DFT results

* GaN (101̄0) slab with every top Ga bonded to one NH₂ and every top N to one H, plus 8.1 adsorbed HF per nm², 0.99 nm² cell: r²SCAN+rVV10 shift of the vacuum level from the unmodified surface (against the potential deep in the slab) -0.86 eV